First-principles data

When CoAl2Si2 (C2/m) is calculated with r2SCAN, the formation energy from the elements is -0.2 eV atom⁻¹.
We ran r2SCAN on Fe5Al2Si (I4/mmm) and found that its formation energy from the elements is -0.2 eV atom⁻¹.
When CaMgAmNbO6 (Pc) is calculated with r2SCAN, the formation energy from the elements is -3.2 eV atom⁻¹.
We ran r2SCAN+rVV10 on PtIn10Se10 (Pbam) and found that its formation energy from the elements is -0.6 eV atom⁻¹.
When YZn8 (I4/mmm) is calculated with r2SCAN, the formation energy from the elements is -0.1 eV atom⁻¹.
As measured, Ni2Ge (Pnma) has a formation enthalpy of -111 kJ/mol. We ran r2SCAN on dinickel germanide (P63/mmc) and found that its formation energy from the elements is -0.2 eV atom⁻¹.
We ran r2SCAN+rVV10 on La3N2I3 (Cmcm) and found that its formation energy from the elements is -1.7 eV atom⁻¹.
We ran r2SCAN+rVV10 on K2Ag2PuTe4 (C2/m) and found that its formation energy from the elements is -0.9 eV atom⁻¹.
When La6N3S4Cl (Pnma) is calculated with r2SCAN, the formation energy from the elements is -2.2 eV atom⁻¹.
We ran r2SCAN on MgPdCu2 (P4/mmm) and found that its formation energy from the elements is -0.3 eV atom⁻¹.
When Sr4Sn2Bi5 (P2/m) is calculated with r2SCAN+rVV10, the formation energy from the elements is -0.7 eV atom⁻¹.
We ran r2SCAN on Rb2F3 (Cmc21) and found that its formation energy from the elements is -2.3 eV atom⁻¹.